[r2SCAN] NaCl-type HgO: energy of formation = -0.24 eV/atom; vs experimental value: HgO (montroydite (red, orthorhombic), Pnma): formation enthalpy = -90.83 kJ/mol (298.15 K)
[r2SCAN] (20-21)-oriented trigonal Be2Pt3 surface (P-3m1): work function = 5.01 eV